r2SCAN+rVV10 predicts that RuPoBr6 [C2] has a net magnetic moment of 0.00 μB/atom.
r²SCAN predicts that Ta$_{20}$Hf$_{10}$KTe$_{10}$ [I4/m, tetragonal] has a net magnetic moment of 0.00 μB/atom.
r²SCAN gives Sb2SiS6 [Fdd2] a net magnetic moment of 0.00 μB/atom.
HSEsol predicts that K2Na7Sb3 [P63/mmc] has a net magnetic moment of 0.00 μB/atom.
HSE06 gives Mn$_{3}$SrO$_{4}$ [P$\bar{4}$3m, cubic] a net magnetic moment of 0.00 μB/atom.
HSE06 predicts that W$_{9}$Hg$_{2}$O$_{27}$ [P$\bar{6}$2m, hexagonal] has a net magnetic moment of 0.03 μB/atom.
r²SCAN predicts that Ba$_{3}$GeSe$_{5}$ [I4/mcm, tetragonal] has a net magnetic moment of 0.00 μB/atom.
vdW-DF-cx predicts that germanium telluride [R3m, rhombohedral] has a net magnetic moment of 0.00 μB/atom.
r2SCAN+rVV10 predicts that NbTaAg$_{2}$Te$_{5}$ [Fmmm, orthorhombic] (remark: the magnetic order is undecided) has a net magnetic moment of 0.00 μB/atom.
r²SCAN predicts that WB$_{6}$ [C2/m, monoclinic] has a net magnetic moment of 0.00 μB/atom.
r²SCAN predicts that FeCo2Al8 [Immm] has a net magnetic moment of 0.00 μB/atom.
r²SCAN predicts that BaGe2O4 [P212121] has a net magnetic moment of 0.00 μB/atom.